{"compound": "YBiAlGaO6", "space_group": "R3", "method": "WC", "remark": "doubtful: it includes the strain energy of another functional's geometry", "mixing energy relative to Bi2AlGaO6 and Y2AlGaO6 in the R3 structure [meV atom⁻¹]": 10.52}